{"formula": "ZrPdSb", "sg": "No. 62", "xc": "MS-PBEl", "N(E) within ~0.4 eV of E_F [states/eV per atom]": 0.476}